Within rev-vdW-DF2, an ordered monolayer of the phosphonic acid C12H27O3P (R-PO(OH)2 → RPO3H* + ½ H2, R = dodecyl) on bare TiC(100) (4.29 molecules per nm², 2 per cell) (remark: this kind of calculation missed its lab check) is found to have a SAM thickness (uncoated surface's top atom to molecules' top atom, H atoms excluded) of 15.0 Å.
A C atom (bonded to 3 H and C; one of 4 alike) of intact adsorbed Hf(NEtMe)4 on bare MgO (100) substrate (coverage 0.71 per nm²) was studied in HSE06 ΔSCF on r2SCAN+rVV10 geometries (remark: its lab check passed, but had no case like this), where its C 1s BE (vs. E_vac of the adsorbate-free surface, one-point calibration to experiment) equals 289.28 eV.
hydrogen interstitial (H_i) in a-In-Ga-Mg-O with In:Ga:Mg = 1:1:1 was studied in DD-PBE0 (remark: a learned potential made the glass; not checked against measurements), where its between-sample standard deviation of the +1/-1 thermodynamic transition level, with each charge state at its energetically most favorable site and the -1 state restricted to the hydride equals 0.14 eV and its σ over samples of E(+1/-1), each charge state at its most stable site equals 0.19 eV.
Within DFT-r2SCAN, W_i in amorphous GeSe (charge +6, mean over cells' lowest sites) (remark: this method missed its lab check; a learned potential made the glass) is found to have a first-neighbour distance of the W atom of 2.48 Å.
A rhenium substitutional on aluminum (Re_Al) in rhombohedral perovskite LaAlO3 was studied in DFT-HSE06, where its Re–O nearest-neighbour bond length for charge +4 equals 1.85 Å, its displacement of Re from the lattice site in charge state +4 equals 0.00 Å, its Re–O nearest-neighbour bond length for charge +3 equals 1.85 Å, its displacement of Re from the lattice site in charge state +3 equals 0.00 Å, its Re–O nearest-neighbour bond length for charge +2 equals 1.91 Å and its displacement of Re from the lattice site in charge state +2 equals 0.00 Å.
Within ωB97M-V/C-PCM//B3LYP-D4, the aqueous cleavage of the Si-O bond of SiH2(SiH3)-OH (a cluster model of silicon) by F⁻ (3 further explicit waters, etchant at 1 mol/L, associative path) (remark: this method missed its lab check) is found to have a Gibbs free energy of the first transition state (Si-F bond formation) relative to the separated reactants at 25 °C of 42.0 kJ/mol and a Gibbs free energy change from the separated reactants to the product complex at 25 °C of 93.4 kJ/mol.
Within DFT-r2SCAN, an O atom (bonded to 1 In, 2 Ga and 1 Zn; 2.84 Å from the defect) at interstitial H (charge +1; as a hydroxyl; nearest metals Zn at 2.3 Å, Zn at 2.4 Å, Ga at 2.4 Å, Ga at 2.5 Å and In at 3.0 Å) in amorphous oxide with a metal composition of In:Ga:Zn = 2:3:1 (remark: such values missed their lab check; a learned potential made the glass) is found to have a ¹⁷O quadrupole coupling C_Q (eQV_zz/h) of -2.56 MHz and an electric field gradient asymmetry parameter of 0.20.
Within DFT (LDA), monoclinic (P21/c) HfO2 with Al on 9.38% of the cation sites and V on 9.38% of the cation sites (stress-free, one quasi-random Hf26Al3V3O64 cell) (remark: not checked against measurements) is found to have a shortest lattice parameter of the pseudocubic cell of 5.008 Å, an intermediate pseudocubic lattice constant of 5.026 Å and a longest pseudocubic lattice parameter of 5.246 Å.
Within PBEsol ΔSCF on r2SCAN+rVV10 geometries, an I atom (bonded to Ti, and to 3 Rh of the surface; one of 3 alike) of intact adsorbed TiI4 on bare Rh(111) slab (coverage 1.01 per nm²) (remark: its lab check passed, but had no case like this; partly dissociated, with a bond stretched by over 18%; at best metastable, as a reacted form is lower) is found to have an E_B(I 3d5/2) (E_F = 0, calibrated to one experimental line) of 619.94 eV.
aqueous [Cu(C9H6NO)(H2O)4]⁺ (octahedral, doublet, ligand bound by 1 phenolic O and 1 ring N; ligand, in any protonation state: 8-hydroxyquinolinate) was studied in ωB97M-V/SMD//B3LYP-D4 with no outer waters, where its E_HOMO equals -7.863 eV, its LUMO eigenvalue (state may have diffuse character) equals -0.355 eV, its implicit-solvent free energy of solvation equals -283.0 kJ/mol and its dipole moment μ about the centre of mass equals 9.93 D.
The reaction Si-F + H2S → Si-SH + HF of one molecule with one Si-F bond in fluorosilicate glass (SiOF) with 7 atomic percent fluorine (model composition Si36F8O68) (at one 1.58 Å bond picked for a low transition state and for a low product, with the attacked Si bonded to 1 F and 3 O, and the leaving F to 1 Si) was studied in r2SCAN+rVV10 (remark: not checked against measurements; the glass is a bond-switching model), where its energy of the pre-reaction complex relative to the gas-phase molecule and the bare glass equals -0.39 eV.
Within r2SCAN on r2SCAN+rVV10 geometries, a C atom (bonded to O and W, and to 2 Ta of the surface; one of 2 alike) of intact adsorbed W(CO)6 on bare cubic TaN(100), distorted (coverage 0.65 per nm²) (remark: the thin slab distorts; the surface is metastable, as it has a lower form; a lower magnetic state wasn't used) is found to have an initial-state Bader charge of C (no core hole) of 0.15 e, a net Bader charge of the core-ionized carbon atom, core-hole charge included of -0.50 e and a ΔN_Bader of the adsorbate (core-hole state minus ground state, overestimates charge transfer) of 1.09.
Within r2SCAN on r2SCAN+rVV10 geometries, reacted ZnEt2 (split into C2H5Zn (on Ge) and C2H5 (on Si)) on Si0.5Ge0.5(100)-p(2×2) (clean, asymmetric-dimer model) (coverage 0.82 per nm²) (remark: one random arrangement of the alloy; other products may be lower) is found to have an adsorbate-induced VL shift vs. the surface before adsorption of -0.58 eV.
An O atom (neighbours Ga at 1.83 Å (which has 4 O), Zn at 1.93 Å (4 O), Zn at 1.97 Å (5 O)) in amorphous gallium-zinc oxide (1:1 Ga:Zn) (defect-free, quenched sample 1, 1 eV broadening, energy scale calibrated to ZnO's measured peak) was studied in r2SCAN with half a core hole (remark: such values missed their lab check; a learned potential made the glass), where its onset energy of the oxygen K-edge NEXAFS spectrum at the 0.25 Mb level equals 532.37 eV, its intensity-weighted mean energy of the O K-edge absorption (528–548 eV) equals 538.87 eV, its O K-edge XANES peak energy (peak 1 of 2) equals 535.3 eV and its energy of the 2nd of 2 peaks in the O K-edge XANES equals 538.0 eV.
the transition state of the gas-phase protolysis Ru(CH3)Cp(CO)2 + CH3OH → Ru(CH3O)Cp(CO)2 + CH4 (singlet path, step 1 of 2) was studied in ωB97X-D3(BJ), where its H-C internuclear distance for the bond formed in going from reactants to products equals 1.44 Å and its H-C Mayer bond order (bond formed by the reaction) equals 0.41.
Within DFT (LDA), a parallel bilayer of CdI2-type ZnBr2 on PtSe2 in AbC BcA stacking (sites lettered from the bottom, anions in capitals, strained to a common lattice) (remark: not checked against measurements) is found to have an absolute VBM position (referenced to the vacuum above) of -5.702 eV and an E_CBM w.r.t. the vacuum above the top surface of -4.304 eV.
the elementary step CH3NH2* + * → CH3* + NH2* on Pt(111) was studied in harmonic transition-state theory on rev-vdW-DF2 (remark: this method missed its lab check on barriers), where its log10 of the forward rate constant in s⁻¹ at 200 °C equals -9.7, its log10 of the forward rate constant in s⁻¹ at 300 °C equals -5.8, its log10 of the forward rate constant in s⁻¹ at 400 °C equals -3.0, its log10(k_rev/s⁻¹) at 300 °C, per site at unit coverages equals -3.2 and its base-10 logarithm of the reactive sticking coefficient at 300 °C equals -10.7.
Si3Ge (space group P-4m2) in which Mn replaces 2.08% of the Si atoms (7.5×10²⁰ cm⁻³) (ordered alloy, periodic array of neutral dopants, site beside 2 Si and 2 Ge, at the undoped r2SCAN lattice, site symmetry mm2, no spin-orbit coupling) was studied in LAK on r2SCAN geometries (remark: not checked against measurements; another form is close in energy, and other methods may prefer it; its carriers are neither clearly free nor bound), where its net magnetisation per impurity atom equals 3 μ_B, its Mn local moment equals 3.66 μ_B and its magnetic moment on the atoms neighboring Mn equals -0.45 μ_B.
Within HSE06 on r2SCAN+rVV10 geometries, an α-In2Se3-type monolayer of AlGaSSe2 (Se-Al-S-Ga-Se from the bottom) (the polar form is the one with its fourfold metal below, in the reversed form with its fourfold metal above, on the polar form's lattice) (remark: not checked against measurements; the polar form has no barrier to reversal) is found to have an energy relative to the polar phase of -339.50 meV per 5-atom cell and a vacuum-to-vacuum electrostatic potential step (top minus bottom) of 2.018 V.
Within HSE06 on r2SCAN geometries, an In atom (bonded to 6 O; to 7 O without the defect; 3.25 Å from the defect) at an O vacancy (charge +2; the missing O was bonded to 2 In and 1 Ga; nearest metals Ga at 2.3 Å, In at 2.5 Å, Zn at 2.6 Å, In at 2.9 Å and Zn at 3.2 Å) in amorphous InGaZnO4 (cooled at 3 K/ps) (remark: such values missed their lab check, which had only other elements; a learned potential made the glass; includes a lasting rearrangement of the glass) is found to have an indium-115 quadrupolar coupling C_Q of -84 MHz.
NbCl5/m-HfO2(-111) (clean surface) (coverage 0.76 per nm², reacted: split into NbCl4 (on Hf and O) and Cl (on Hf), 1 Nb-Cl bond opened) was studied in ωB97M-V//r2SCAN+rVV10 (remark: not checked against measurements; other products may be lower), where its energy change on reactive adsorption of the gas-phase molecule (negative if exothermic) equals -3.97 eV.
Within rev-vdW-DF2, CHCHCHCC adsorbed on Al/Cu-terminated η2-CuAl(001) (axes b < c < a) (remark: the surface itself rearranges) is found to have a d_min(C–Al), adsorbate C to surface Al of 1.93 Å, a d_min(C–Cu), adsorbate C to surface Cu of 1.94 Å, a r_max(C–C), adsorbate-internal bonds of 1.48 Å and an intra-adsorbate C–H bond length of 1.10 Å.
Cl on O's site next to Ta on Zr's site in monoclinic ZrO2 [P21/c] (charge -1, spin 1/2, on the O site with 3 Zr at a mean 2.09 Å, about C1 symmetry, nucleus: Cl with 1 Ta at 2.39 Å, 2 Zr at 2.45 to 2.60 Å and 3 O at 2.62 to 2.73 Å, part of the defect, 2.39 Å from the atom with the most spin) was studied in r2SCAN on HSE06 geometries (remark: this charge is never the stable one; the sign means little, as η is near 1), where its ³⁵Cl nuclear quadrupole coupling constant e²qQ/h equals 11.8 MHz.
the reaction SiI2N(CH3)2* → SiIN(CH3)2* + I* on Si-terminated ZrSi2(021) (axes c < a < b) was studied in rev-vdW-DF2 (remark: this method missed its lab check; no saddle was found on the path; the top lies below the separated reactants or products), where its activation energy along the proposed path, from the adsorbed reactant equals -0.09 eV.